Simulation summary

crystal; symmetry; case; method; result
Ag12NbSb2Zr; I4/mmm; with the lattice vectors of ZrNbPd12Sb2; PET-OMat-S (machine-learned potential); incompressibility 198 GPa
double perovskite barium zinc tungstate; -; -; r²SCAN+rVV10; enthalpy of formation -2.79 eV atom⁻¹